Computed values

crystal; space group; system; method; remark; surface energy [J/m2]
Cd15PbGe8Si8P32; P1; (10-1) facet; r2SCAN meta-GGA; may be polar; 0.71